DFT results

Within r2SCAN+rVV10, zinc-blende gallium antimonide (F-43m, No. 216) is found to have a density of 5.58 g/cm³, an energy above competing phases of -204 meV/atom and a cohesive energy of 3.11 eV/atom. In the lab, it shows a density of 5.61 g/cm³ (300 K) and a cohesive energy of 134 kcal/mol (ZnS type, atomization enthalpy at 298 K, thermochemical cycle).
Within r2SCAN+rVV10, KAg2PS4 (I-42m, No. 121) is found to have a density of 3.89 g/cm³, an energy above competing phases of -22 meV/atom and a cohesive energy of 3.48 eV/atom.
Within r²SCAN, HoCoGe (Pnma) is found to have a density of 9.47 g/cm³, an energy above competing phases of 10 meV/atom and a states at Fermi level of 0.84 per eV per atom.
Within r2SCAN+rVV10, CdZrBr6 (P-31c) is found to have a density of 4.58 g/cm³, an energy above competing phases of 6 meV/atom and a cohesive energy of 3.40 eV/atom.
Ag2InTe3 (Cc) was studied in r²SCAN, where its density equals 5.99 g/cm³, its energy above competing phases equals 46 meV/atom, its cohesive energy equals 2.72 eV/atom and its states at Fermi level equals 0.49 per eV per atom.
Within r2SCAN+rVV10, Ag16CuHg8Sn7Se8S24 (Cm, No. 8) is found to have a density of 5.92 g/cm³, an energy above competing phases of 50 meV/atom, a cohesive energy of 3.07 eV/atom and a states at Fermi level of 0.24 per eV per atom.
Within r²SCAN, bcc vanadium is found to have a density of 6.38 g/cm³, an energy above competing phases of -1 meV/atom, a cohesive energy of 4.65 eV/atom and a states at Fermi level of 1.67 per eV per atom. When it is measured, the density is 6.09 g/cm³ (298 K, X-ray density) and the cohesive energy is 515 kJ/mol, or 5.34 eV per atom.
LiVN2 (Pna21, No. 33) was studied in r²SCAN, where its density equals 3.19 g/cm³, its energy above competing phases equals -1 meV/atom and its cohesive energy equals 4.97 eV/atom.
Ti4VSi3 (I4/mcm, No. 140) was studied in r2SCAN+rVV10, where its density equals 4.65 g/cm³, its energy above competing phases equals 19 meV/atom, its cohesive energy equals 5.68 eV/atom and its states at Fermi level equals 0.66 per eV per atom.
Se (R-3) was studied in r2SCAN+rVV10, where its density equals 4.82 g/cm³, its energy above competing phases equals 24 meV/atom and its cohesive energy equals 2.68 eV/atom. Experiment gives it a density of 4.71 g/cm³ (rhombohedral Se6). Experiment gives Se (P3121) a cohesive energy of 227.2 kJ/mol (sublimation enthalpy at 298 K).
Within r²SCAN, Li5Ti7O16 (Pnnm) is found to have a density of 3.56 g/cm³, an energy above competing phases of -1 meV/atom and a cohesive energy of 6.15 eV/atom.
Within r2SCAN+rVV10, ScTi5N6 (C2/m, No. 12) is found to have a density of 5.26 g/cm³, an energy above competing phases of 9 meV/atom, a cohesive energy of 6.85 eV/atom and a states at Fermi level of 0.36 per eV per atom.
RbBi5Nb4O18 (Cm, No. 8) was studied in r2SCAN+rVV10, where its density equals 7.70 g/cm³, its energy above competing phases equals 7 meV/atom and its cohesive energy equals 5.53 eV/atom.
Within r²SCAN, magnesium metaborate (C2/c, No. 15) is found to have a density of 3.33 g/cm³, an energy above competing phases of 34 meV/atom and a cohesive energy of 6.36 eV/atom.
LiSc3Ru2 (P4/mmm) was studied in r²SCAN, where its density equals 5.07 g/cm³, its energy above competing phases equals 18 meV/atom, its cohesive energy equals 4.83 eV/atom and its states at Fermi level equals 0.48 per eV per atom.
MgNiAl4 (Pmma, No. 51) was studied in r²SCAN, where its density equals 3.27 g/cm³, its energy above competing phases equals -2 meV/atom, its cohesive energy equals 3.74 eV/atom and its states at Fermi level equals 0.28 per eV per atom.
tetragonal barium peroxide (I4/mmm, No. 139) was studied in r²SCAN, where its density equals 5.65 g/cm³, its energy above competing phases equals -208 meV/atom and its cohesive energy equals 4.66 eV/atom. Experiment gives BaO2 (I4/mmm) a density of 5.43 g/cm³ (tetragonal).
MnMo2Te4 (C2/m, No. 12) was studied in r2SCAN+rVV10, where its density equals 7.41 g/cm³, its energy above competing phases equals 118 meV/atom and its cohesive energy equals 3.87 eV/atom.
wurtzite gallium arsenide was studied in r2SCAN+rVV10, where its density equals 5.34 g/cm³, its energy above competing phases equals 12 meV/atom and its cohesive energy equals 3.48 eV/atom. When GaAs (F-43m) is measured, the cohesive energy is 156 kcal/mol (four-coordinate structure). When GaAs (zincblende, F-43m) is measured, the density is 5.316 g/cm³ (300 K).
Within r²SCAN, LiHoO2 (P21/c, No. 14) is found to have a density of 6.67 g/cm³ and an energy above competing phases of 13 meV/atom.
GaMo4Te4Se4 (F-43m, No. 216) was studied in r2SCAN+rVV10, where its density equals 6.99 g/cm³, its energy above competing phases equals -19 meV/atom and its cohesive energy equals 4.23 eV/atom.
KCd4Ga5S12 (P1) was studied in r2SCAN+rVV10, where its density equals 3.96 g/cm³, its energy above competing phases equals 9 meV/atom and its cohesive energy equals 3.55 eV/atom. Measurements on KCd4Ga5S12 (hexagonal axes, rhombohedral, R3) find a density of 3.961 g/cm³ (calculated from X-ray cell).
Zr16BiAs15 (Im-3m) was studied in r²SCAN, where its density equals 6.99 g/cm³, its energy above competing phases equals 87 meV/atom, its cohesive energy equals 5.46 eV/atom and its states at Fermi level equals 0.50 per eV per atom.
Ba2GeSe4 (P21/m) was studied in r2SCAN+rVV10, where its density equals 5.13 g/cm³, its energy above competing phases equals -47 meV/atom and its cohesive energy equals 4.36 eV/atom.
Sc3TiN4 (R-3m, No. 166) was studied in r²SCAN, where its density equals 4.59 g/cm³, its energy above competing phases equals 3 meV/atom, its cohesive energy equals 6.61 eV/atom and its states at Fermi level equals 0.17 per eV per atom.
Within r²SCAN, Ca7Pd8GeTe8O48 (P3) is found to have a density of 5.36 g/cm³, an energy above competing phases of 43 meV/atom and a cohesive energy of 4.29 eV/atom.
Within r²SCAN, Ba7W4O19 (C2/m, No. 12) is found to have a density of 7.45 g/cm³, an energy above competing phases of -9 meV/atom and a cohesive energy of 6.28 eV/atom.
Ba3V2O3S4 (P63, No. 173) was studied in r²SCAN, where its density equals 4.27 g/cm³, its energy above competing phases equals -26 meV/atom and its cohesive energy equals 5.40 eV/atom.
Within r²SCAN, Nd4Ni7In8 (Cmmm, No. 65) is found to have a density of 8.35 g/cm³, an energy above competing phases of 4 meV/atom and a states at Fermi level of 0.50 per eV per atom.
Sr11LaFe6Mo6O36 (P1, No. 1) was studied in r2SCAN+U, where its density equals 5.78 g/cm³ and its energy above competing phases equals 5 meV/atom.
ErNiSb (P63/mmc) was studied in r²SCAN, where its density equals 9.44 g/cm³, its energy above competing phases equals 128 meV/atom and its states at Fermi level equals 0.37 per eV per atom.
Within r²SCAN, Ti5Mo (P-1, No. 2) is found to have a density of 5.52 g/cm³, an energy above competing phases of 33 meV/atom, a cohesive energy of 4.85 eV/atom and a states at Fermi level of 1.10 per eV per atom.